| Compound | Space group | Case | Functional | Remark | log10 of the vacancy concentration per host atom required to trap 50% of the C at 100 °C | log10 of the vacancy concentration per host atom required to trap 50% of the C at 400 °C | log10 of the vacancy concentration per host atom required to trap 50% of the C at 800 °C |
|---|---|---|---|---|---|---|---|
| elemental tantalum | Im-3m, No. 229 | C bound to a monovacancy | DFT-r2SCAN | not checked against measurements | -6.8 | -4.2 | -3.0 |
| titanium disilicide | Fddd, No. 70 | C bound to the Si vacancy | PBEsol on rescaled r2SCAN geometries | not checked against measurements | -19.9 | -11.2 | -7.2 |
| zirconium(III) nitride | Fm-3m, No. 225 | C bound to the Zr vacancy | PBEsol on rescaled r2SCAN geometries | not checked against measurements | -13.7 | -7.5 | -4.7 |
| Ni$_{2}$Al$_{3}$ | P-3m1, No. 164 | C bound to the Al vacancy, the lowest of the inequivalent Al sites | RPBE on rescaled r2SCAN geometries | not checked against measurements | -17.6 | -10.2 | -6.9 |
| gold dialuminide | Fm-3m, No. 225 | C bound to the Al vacancy | DFT-r2SCAN | not checked against measurements | -19.1 | -11.0 | -7.3 |
| iridium monosilicide | Pnma, No. 62 | C bound to the Ir vacancy | r2SCAN+rVV10 on rescaled r2SCAN geometries | not checked against measurements | -7.7 | -4.4 | -2.8 |
| elemental rhodium | Fm-3m, No. 225 | C bound to a monovacancy | RPBE on rescaled r2SCAN geometries | not checked against measurements | -6.6 | -4.0 | -2.8 |
| Ru | P63/mmc | C trapped at a vacancy | r2SCAN+rVV10 on rescaled r2SCAN geometries | not checked against measurements | -14.6 | -8.5 | -5.7 |
| cobalt monosilicide | P2$_{1}$3, No. 198 | C bound to the Si vacancy | DFT-r2SCAN | not checked against measurements | -42.8 | -24.0 | -15.3 |
| trinickel silicide | Pm-3m, No. 221 | C bound to the Ni vacancy | r2SCAN+rVV10 on rescaled r2SCAN geometries | not checked against measurements | -8.6 | -5.2 | -3.7 |
| dititanium nitride | P4$_{2}$/mnm, No. 136 | C bound to the Ti vacancy | DFT-r2SCAN | not checked against measurements; the lowest interstitial has a host atom off its site, which may take a high barrier to reach; in the undisturbed crystal it would dissolve less, bind to vacancies much more strongly and perhaps move faster | -2.2 | -1.3 | -0.8 |